1. InMe3 adsorbed on bare β-Si3N4(10-10), coverage 0.76 per nm², reacted: split into InCH3 (on N) and 2 × CH3 (on Si), 2 In-C bonds opened: r2SCAN+rVV10 net Bader charge on the adsorbate's original atoms -0.22 e, vacuum level shift on adsorption -1.37 eV
2. Si$_2$H$_6$ on Co/Si-terminated CoSi(100) + 1.3 iPr-amd/nm² precoverage, 1.56 nm² cell, iPr-amd: N,N'-diisopropylacetamidinate: optB88-vdW//rev-vdW-DF2 (remark: the same calculation in rev-vdW-DF2 missed its lab check on clean surfaces; it may split as it lands; an adsorbed state may be short-lived; the clean surface's cell may differ in width) change in adsorption energy from the clean surface (positive if weaker) -0.04 eV
3. (001) SnF$_4$ surface, ligand transfer F* + SiCl3(CH3) → Cl* + SiFCl2(CH3), which hands Cl to a top Sn atom (originally bonded to 6 F), surface unit cell of 1.65 nm²: r2SCAN+rVV10 length of the new Cl-Sn bond in the product 2.27 Å
4. monoclinic (P21/c) HfO2 with Ba on 3.12% of the cation sites and W on 3.12% of the cation sites, stress-free, one quasi-random Hf30BaWO64 cell: DFT-HSE06 (remark: not checked against measurements) theoretical band gap (counting any defect levels) 3.5 eV
5. Re (rhenium) [No. 194], free-standing 1.9 nm thick (10-11) film, thickness 18 atomic layers, two Re-terminated surfaces, each cut 0.35 Å above the underlying layer, T = 300 K, I ∥ [1$\bar{2}$10]: PBEsol + non-self-consistent spin-orbit coupling on rescaled r2SCAN geometries (remark: not checked against measurements) ballistic conductance per width (Fermi level shifted by -0.2 eV) 20.5 G₀/nm, ballistic conductance per width (Fermi level shifted by -0.1 eV) 20.4 G₀/nm, ballistic conductance per width (Fermi level shifted by +0.1 eV) 20.7 G₀/nm, ballistic conductance per width (Fermi level shifted by +0.2 eV) 21.4 G₀/nm
6. amorphous InGaZnO$_4$ with a low mass density of 5.24 g cm⁻³, In atom (neighbours O at 1.98, 2.06 and 2.09 Å; H at 1.90 Å; nearest metal Zn at 3.31 Å; 1.9 Å from the defect) at an O vacancy holding one H (charge 0; as H on metal; the missing O was bonded to 2 In, 1 Ga and 1 Zn; nearest metals Zn at 1.7 Å, Ga at 1.9 Å, In at 2.3 Å, In at 2.6 Å and In at 3.9 Å): DFT-r2SCAN (remark: a learned potential made the glass; this form is never the stable one in HSE06) net s spin on the atom (in its PAW sphere) 0.016 electrons, net p spin on the atom (in its PAW sphere) 0.028 electrons, net d spin on the atom (in its PAW sphere) 0.007 electrons
7. initially clean, siloxane-terminated α-quartz SiO$_2$(0001) surface after adsorption of 2.8 HBr molecules per nm², reaction HBr(g) → HBr(surface, split or whole), surface unit cell of 1.44 nm²: HSE06//r2SCAN+rVV10 (remark: not checked against measurements; a rebuilt layer, which a real surface needn't reach) mean reaction energy (from zero up to this coverage) -0.53 eV, mean reaction energy (from 1.4 per nm² up to this coverage) -0.43 eV
8. amorphous GaZnO_x (Ga/Zn = 2/1), O atom (neighbours Ga at 1.83 Å (which has 4 O), Zn at 1.86 Å (4 O), Zn at 1.95 Å (4 O)), pristine, quenched model 6, 1 eV broadening, energies calibrated against the measured ZnO peak: r2SCAN with a full core hole (remark: not checked against measurements; a learned potential made the glass) peak cross-section of the O K-edge absorption (1st of 3 peaks) 0.78 Mb, peak cross-section of the O K-edge absorption (2nd of 3 peaks) 0.94 Mb, peak cross-section of the O K-edge absorption (3rd of 3 peaks) 1.00 Mb
9. amorphous InGaO_x (In/Ga = 2/1), In atom (neighbours O at 2.09, 2.15, 2.16, 2.23 and 2.27 Å; nearest metal Ga at 3.12 Å; 3.55 Å from the defect) at an O vacancy (charge +2; the missing O was bonded to 2 In and 1 Ga; nearest metals Ga at 2.0 Å, In at 2.2 Å, In at 2.6 Å, In at 3.0 Å and Ga at 3.4 Å): DFT-r2SCAN (remark: such values missed their lab check, which had only other elements; a learned potential made the glass) quadrupole coupling C_Q of ¹¹⁵In -224 MHz, field-gradient asymmetry η 0.67
10. vapor-phase conversion of Al(CH$_3$)$_2$Cl to Al((CH$_3$)$_3$CNH)(CH$_3$)Cl by protonolysis with (CH$_3$)$_3$CNH$_2$ (byproduct CH$_4$): r2SCAN-D4//ωB97X-D3(BJ) (remark: the same calculation in ωB97M-V missed its lab check on activation energies) activation enthalpy at 298 K (from separated reactants, singlet path) -7.9 kJ/mol
11. gaseous GaMe(vinyl), name: methyl(vinyl)gallium: G0W0@ωB97X-D3(BJ)//ωB97X-D3(BJ) (remark: not checked against measurements) binding energy of occupied level 1 (counted from the highest, with levels of like energy grouped) 7.2 eV, binding energy of occupied level 2 (counted from the highest, with levels of like energy grouped) 9.7 eV, binding energy of occupied level 3 (counted from the highest, with levels of like energy grouped) 10.2 eV, binding energy of occupied level 4 (counted from the highest, with levels of like energy grouped) 10.3 eV, binding energy of occupied level 5 (counted from the highest, with levels of like energy grouped) 12.7 eV, binding energy of occupied level 6 (counted from the highest, with levels of like energy grouped) 13.2 eV
12. W_2 cluster on graphene, lowest-energy isomer identified, without surface reaction: rev-vdW-DF2 (remark: the same calculation in r2SCAN+rVV10 missed its lab check) binding energy per atom against isolated adatoms (positive if bound) 2.50 eV, energy to detach one atom as an isolated adatom 5.01 eV, energy per atom relative to the bulk metal 5.53 eV, binding energy per atom against free atoms (positive if bound) 3.21 eV
13. NiSi$_2$ (nickel disilicide), open step along [11-2] on the (111) surface, structure: fluorite (C1), reconstruction: none, terrace termination: full Si-Ni-Si layer, step height: one layer, vicinal surface: (597), terrace width: 13.3 Å, edge termination: third lowest in PBEsol energy at mid-range μ, least coordinated atom: Ni (CN 4), Si deficiency relative to bulk and terraces: 1 per period: DFT-PBEsol (remark: rough, as it depends on the slab's thickness; such dipoles came out smaller than the few measured ones) step dipole moment per period (positive if it lowers the work function) -0.036 D
14. the gas-phase reaction IrCp(CO)(NCMe) → IrCp(CO) + MeCN, NCMe: acetonitrile: a collision-limit estimate on CCSD(T)//PBE0-D3(BJ) (remark: not checked against measurements; a ground state's spin is unsure) log10 of an upper bound on the high-pressure rate constant in s⁻¹ (200 °C) 0.6
15. fluorine incorporated in place of oxygen in an amorphous oxide of In, Ga and Zn in the atomic ratio 1:1:2: DFT-HSE06 (remark: a learned potential made the glass; not checked against measurements; a lower hop is often missed; one hop doesn't show how mobile it is; the sites that gave a value needn't be typical) standard deviation over sites of the lowest single-hop barrier (charge +1, F moves to another place) 0.45 eV
16. otherwise clean (001) surface of GaAs in the β2(2×4) structure, reaction H2(g) + CH3* → H* + CH4(g) (exchange with a surface group; the molecule's H atom bonds to the surface group's C atom, and the rest of the molecule stays on the surface) at a surface Ga atom at the trench's edge, H on an adjacent As, 2.55 nm² surface cell: ωB97M-V//r2SCAN+rVV10 (remark: not checked against measurements) reaction energy (from the separated reactants to the separated products) 0.23 eV, reaction energy (from the separated reactants to the separated products, at the best site found) -0.28 eV, reaction energy (from the separated reactants to the adsorbed products, before desorption) -0.05 eV